DFT results

Formula & Space group & System & Theory & Remark & Result \\
\hline
trigonal Mo4 Nb3 W2 & P-3m1, no. 164 & (10-10) facet, 3.9 Å thin film & r2SCAN+SOC & - & work function 4.10 eV \\
orthorhombic Nb2 Pd1 & Fmmm, no. 69 & (100) facet, 5.4 Å thin film & PBEsol & - & work function 3.97 eV \\
tetragonal ordered In0.75Ga0.25Sb & P-4m2, no. 115 & Ge-for-Ga substitution, 1 in every 4 substituted & r²SCAN & doubtful & net spin moment of the cell 0.250 μB; largest spin moment on one atom 0.036 μB \\
monoclinic ordered Hf0.25Zr0.5Ti0.25S2 & Pm, no. 6 & two-dimensional (2D) nanosheet, N = 2 layers & HSE06+D3 & - & mean distance to the nearest neighbour 2.491 Å; height between the outermost atoms 8.995 Å; mean spacing of the layers 6.032 Å \\
rhombohedral Al1 Pt1 Sr2 & R3m, no. 160 & (11-20) facet, 10.8 Å thin film & MS-B86bl & - & work function 2.69 eV \\
tetragonal Co1 Ru1 Sc2 & P4/mmm, no. 123 & (110) facet, 4.4 Å thin film & HISS & - & calculated band gap 0.00 eV \\
Heusler MnFe2Al & Fm-3m, no. 225 & (110) facet, 4.0 Å thin film & PBEsol & not the ground state & work function 4.73 eV \\
monoclinic hafnium triselenide & P21/m, no. 11 & Nb-for-Hf substitution, 1 in every 8 substituted & rVV10 & - & density of states within about 0.4 eV of the Fermi level 0.191 states/eV per atom \\